DFT results

r2SCAN predicts that InPt4Rh (C2/m) has an enthalpy of formation of -0.24 eV atom⁻¹.